splitting of surface-bound HI into hydrogen and iodine adatoms on the (111) face of rhodium already carrying 3.0 PF3 per square nanometer, cell cross-section 1.01 nm^2 | harmonic transition-state theory on rev-vdW-DF2 (remark: this method missed its lab check on clean surfaces' barriers; any barrier to entering the layer is left out; the saddle is mainly another motion than the bond's breaking) | log10 of the reactive sticking coefficient at 300 °C, neglecting site blocking by the layer 0.0
(CH3)2NNH2* dissociation into N(CH3)2* and NH2* on Mo(110) with 1.8 preadsorbed CH2CHCHCH2 per nm², cell cross-section 1.12 nm^2 | harmonic transition-state theory on RPBE//rev-vdW-DF2 (remark: the layer has a lower arrangement that the search missed; any barrier to entering the layer is left out; may be too fast, as any rise to the separated fragments isn't counted) | log10 of the reactive sticking coefficient at 300 °C, neglecting site blocking by the layer -4.7
the reaction (CH3)2NNH2* → N(CH3)2* + NH2* on Ru(0001) precovered with 1.3 dmpd per nm², 1.59 nm² cell, dmpd: 2,4-dimethylpentadienyl | harmonic transition-state theory on RPBE//rev-vdW-DF2 (remark: any barrier to entering the layer is left out; may be too fast, as any rise to the separated fragments isn't counted) | log10 of the reactive sticking coefficient at 300 °C, neglecting site blocking by the layer -7.7
reaction Co(Me-amd)2* → Co(Me-amd)* + Me-amd* on Si-terminated CoSi2(111) precovered with 8.1 H per nm², 1.49 nm² cell, Me-amd: N,N'-dimethylacetamidinate | harmonic transition-state theory on rev-vdW-DF2 (remark: this method missed its lab check on clean surfaces' barriers; the layer has a lower arrangement that the search missed; the saddle has no imaginary mode on a rigid slab; may be too fast, as any rise to the separated fragments isn't counted) | log10 of the reactive sticking coefficient at 300 °C, neglecting site blocking by the layer 0.0
surface reaction Ir(CH2CHCH2)(CO)3(ads) → Ir(CO)3(ads) + CH2CHCH2(ads) on Ir(111) at an initial CH2CHCH2 coverage of 3.1 nm⁻², cell cross-section 1.61 nm^2 | harmonic transition-state theory on rev-vdW-DF2 (remark: this method missed its lab check on clean surfaces' barriers; the barrier may be far too high, as the path may not begin at the reactant's lowest pose; may be too fast, as any rise to the separated fragments isn't counted) | log10 of the reactive sticking coefficient at 300 °C, neglecting site blocking by the layer 0.0
the reaction RuCl2(CO)3* → RuCl(CO)3* + Cl* on Ru/Si-terminated CsCl-type RuSi(110) precovered with 4.1 I per nm², 0.97 nm² cell | harmonic transition-state theory on RPBE//rev-vdW-DF2 (remark: any barrier to entering the layer is left out; may be too fast, as any rise to the separated fragments isn't counted) | log10 of the reactive sticking coefficient at 300 °C, neglecting site blocking by the layer -11.5